Computed values

crystal  symmetry  case  theory  remark  result
diplatinum silicide (Pt2Si)  I4/mmm  freestanding 1.89 nm thick membrane with (001) surface orientation, made, 13 atomic layers, both faces Si-terminated, 300 K, current along [010]  PBEsol on rescaled r2SCAN geometries  not checked against measurements  ballistic electrical conductance per unit transverse length 10.6 G₀/nm; ballistic Landauer conductance per cross-sectional area G/A 0.437 ×10¹⁵ S/m²; ballistic conductance per unit area normalised by its bulk value 0.875; conductivity relative to bulk at the same constant relaxation time 0.544
TiAl  P4/mmm  free-standing 3.01 nm thick (111) film, indices of the four-atom cell, 13 atomic layers, 300 K, current along [11-2]  RPBE on rescaled r2SCAN geometries  not checked against measurements; functionals differ widely on its moments  ballistic conductance per unit width for a Fermi level shift of -0.2 eV 19.6 G₀/nm; ballistic conductance per unit width for a Fermi level shift of -0.1 eV 18.3 G₀/nm; ballistic conductance per unit width for a Fermi level shift of +0.1 eV 19.3 G₀/nm; ballistic conductance per unit width for a Fermi level shift of +0.2 eV 20.2 G₀/nm